{"compound": "Ba2AuO3", "space_group": "Immm", "method": "DFT-r2SCAN", "cell volume per atom [Å³/atom]": 18.4}
{"compound": "Al3BN2P2", "space_group": "P-4m2", "system": "+0.8% biaxial strain in the (001) plane", "method": "TPSS", "cell volume per atom [Å³/atom]": 13.1}
{"compound": "Tl6MoO12", "space_group": "R-3", "method": "PET-OMAD-S (machine-learned potential)", "cell volume per atom [Å³/atom]": 13.6}
{"compound": "Ag2InO4", "space_group": "I41/a", "method": "SevenNet-0 (machine-learned potential)", "cell volume per atom [Å³/atom]": 12.4}